Calculated properties

r2SCAN+D3(BJ) predicts that Mo_Sb (site 1 of 3) in SbTe (P-3m1) (1-in-18 replacement) (remark: doubtful) has a ΔE_sub of 0.50 eV.

DFT-PBEsol gives Mg4SbAsN (Cmcm) a formation enthalpy of -0.56 eV/atom.

OFR2 gives the (110) surface of HfPdCu (P4/mmm) (4.7 Å film) a work function of 4.12 eV.

mBEEF predicts that a (010)-oriented CdHg2Se3 surface (Cc) (19.5 Å thick) has an ionization potential of 5.71 eV.

DFT-HSE06 gives Mo_W^{0} (next to 7 Mo and 1 W) in W3Mo13 (Amm2) (supercell size: 32 atoms) a density of states within about 0.4 eV of the Fermi energy of 0.451 states/eV per atom.

DFT-HSE06 predicts that a (11-20)-oriented Zr2SbP surface (P63/mmc) (9.5 Å thick) (remark: doubtful: it includes the strain energy of another functional's geometry) has a surface energy per unit area of 1.63 J m⁻².

SOGGA gives v_F^{0} (2-fold site) in Ag2AuGaF6 (C2/m) (30-atom supercell, referenced to the pure elements) (remark: doubtful: it includes the strain energy of another functional's geometry) an energy of formation of 3.71 eV.

DFT-r2SCAN gives a (010)-oriented WRhPt3Ni surface (Cmcm) (14.0 Å thick) a density of states within about 0.2 eV of the Fermi energy of 1.020 states/eV per atom.

MVS gives a (111)-oriented AuCu3-type UIr3 surface (4.6 Å thick) a density of states within about 0.2 eV of the Fermi energy of 1.747 states/eV per atom.

DFT-r2SCAN predicts that a (11-20)-oriented RuIr surface (P-6m2) (4.1 Å thick) has a mean nearest-neighbour distance of 2.463 Å, a distance between the top and bottom atomic planes of the slab of 2.516 Å and a smallest interatomic separation of 2.426 Å.

DFT-r2SCAN predicts that H_i^{0} in TiAu (P4/mmm) (supercell size: 32 atoms) has a density of states within about 0.4 eV of the Fermi energy of 1.117 states/eV per atom.

DFT-HSE06 gives P substituting for O (site 1 of 4) in CsB2TaO6 (Pmn21) (1 in 24) a ΔE_sub of 6.47 eV.

TPSS predicts that a (110)-oriented WGeAs surface (C2/m) (12.1 Å thick) has a work function of 4.82 eV.

HISS+SOC gives the (010) surface of NaCa3Bi2H (Immm) (9.4 Å film) a calculated VBM–CBM gap of 0.80 eV.

DFT-r2SCAN predicts that Ce2PtRh5B2 (I4/mmm) (remark: doubtful: the average over energy may be far from the value at the Fermi level itself, and can even change the other way) has a density of states within about 0.4 eV of the Fermi energy of 1.995 states/eV per atom.

r2SCAN+SOC predicts that the (10-10) surface of BaIrRh2In4 (R-3m) (6.5 Å film) has a density of states within about 0.2 eV of the Fermi energy of 0.657 states/eV per atom.

DFT-PBEsol predicts that BaScP (P4/nmm) (remark: without LO-TO splitting) has a highest optical phonon frequency at Γ of 317 1/cm.

DFT-PBEsol predicts that In4AlP4Sb (Imm2) (remark: doubtful: the gap is so narrow that the bands may be inverted) has an average electron effective mass of 0.05 m_e.

DFT-HSE06 gives v_Se^{0} (site 2 of 2) in HgZn7S6Se2 (P3m1) (supercell size: 48 atoms) a calculated maximum gap around the Fermi energy of 1.982 eV and a calculated gap between the highest occupied and lowest unoccupied levels of 1.982 eV.

r2SCAN+D3(BJ) gives a (110)-oriented Zr3GeO surface (Cmcm) (13.4 Å thick) a density of states within about 0.2 eV of the Fermi energy of 0.596 states/eV per atom.

DFT-PBEsol gives the (001) surface of HgCd2 (I4/mmm) (13.0 Å film) a calculated VBM–CBM gap of 0.00 eV.

DFT-HSE06 gives a (100)-oriented Sc3SeS2 surface (Immm) (3.7 Å thick) a density of states within about 0.2 eV of the Fermi energy of 0.409 states/eV per atom.

DFT-r2SCAN predicts that a (100) film of TiPdNiAu (about 8 Å thick, with Cu for the outermost Au) has a net spin moment of 0.15 μB per atom.

DFT-r2SCAN gives CsBeBr3 (Cmc21) a lattice constant a of 7.538 Å, a unit cell dimension b of 14.22 Å, a c-axis length of 6.286 Å, a ρ_calc of 3.761 g/cm³, a mean nearest-neighbour distance of 2.471 Å and a smallest interatomic separation of 2.148 Å.